dehydrated amorphous SiO2 with strained, exposed Si sites and 1.4 free OH/nm², reacted MoOCl4 (inserted into a surface Si-O bond), coverage 0.69 per nm²
functional: r²SCAN on r²SCAN+rVV10 geometries
remark: one small patch, and a learned potential made the glass; the surface is metastable, as it has a lower form; other products may be lower
ΔVL on adsorption with respect to the adsorbate-free substrate: 0.22 eV

HfO2 (amorphous, 6.7 surface OH per nm²), intact adsorbed HexSH, coverage 0.84 per nm²
functional: r²SCAN on r²SCAN+rVV10 geometries
remark: one small patch, and a learned potential made the glass
ΔVL on adsorption with respect to the adsorbate-free substrate: -0.09 eV